{"formula": "α-SiO₂ (cristobalite) (101) functionalized with 4.9 NH₂ groups per nm²", "case": "etch step (*O)2SiF2 + H2O(g) → (*O)SiF2(OH) + *OH (H2O breaking the Si-O back bond; once the site has reacted with 1 HF), in-plane cell area of 1.63 nm²", "xc": "transition-state theory on r2SCAN+rVV10", "remark": "this method missed its lab check on barriers; the surface is metastable, as it has a lower form", "log base 10 of the number of barrier crossings per second per open site from the gas at 25 °C and 1 Torr": -11.4, "log base 10 of the number of barrier crossings per second per open site from the gas at 250 °C and 1 Torr": -5.9, "log base 10 of the number of barrier crossings per second per open site from the gas at 600 °C and 1 Torr": -2.9, "log10 of the forward rate constant (s⁻¹) at 25 °C, starting from the adsorbed reactant": -9.2, "log10 of the forward rate constant (s⁻¹) at 250 °C, starting from the adsorbed reactant": -0.5, "log10 of the forward rate constant (s⁻¹) at 600 °C, starting from the adsorbed reactant": 4.0}